Simulation summary

zincblende silicon carbide, Fe at the Si position, 3C polytype, charge +2, spin 1, about Td symmetry, nucleus: C with 4 Si at 1.87 to 1.90 Å, 3.62 Å from the atom with the most spin, mean of 12 alike | PBEsol on HSE06 geometries (remark: may be spin-contaminated) | A_iso(¹³C) 0.51 MHz | dipolar ¹³C hyperfine coupling constant T (A∥ = a_iso + 2T) 0.82 MHz | Voronoi spin population of the atom 0.006 electrons